DFT results

TlLa8Ga3N12 (P-1) was studied in r2SCAN+rVV10, where its net magnetization equals 0.00 μ_B/atom.
GeSb3Te6 (R-3m) was studied in r2SCAN+rVV10, where its net magnetization equals 0.00 μ_B/atom.
Within r2SCAN+rVV10, AgAsS2 (P-1) is found to have a net magnetization of 0.00 μ_B/atom.
NiRaP2O7 (P21/c) was studied in r2SCAN+U (remark: the magnetic order is undecided), where its net magnetization equals 0.00 μ_B/atom.
Al9Ir2Cs (P4/mbm) was studied in DFT-r2SCAN, where its net magnetization equals 0.00 μ_B/atom.
Within DFT-r2SCAN, Zn3CaAs3 (P63mc) is found to have a net magnetization of 0.00 μ_B/atom.
Sc3CO2 (Cmcm) was studied in DFT-r2SCAN, where its net magnetization equals 0.00 μ_B/atom.
TiSi39C40 (Cm) was studied in DFT-r2SCAN, where its net magnetization equals 0.00 μ_B/atom.
Within DFT-r2SCAN, V6LiO7 (R-3) is found to have a net magnetization of 0.00 μ_B/atom.
Within DFT-r2SCAN, Zr4InGa11 (I4/mmm) is found to have a net magnetization of 0.00 μ_B/atom.
Within DFT-r2SCAN, Th5Si4 (Pnma) is found to have a net magnetization of 0.00 μ_B/atom.
Within DFT-r2SCAN, Hf8Ti20Nb4CuC20S16 (P3m1) is found to have a net magnetization of 0.00 μ_B/atom.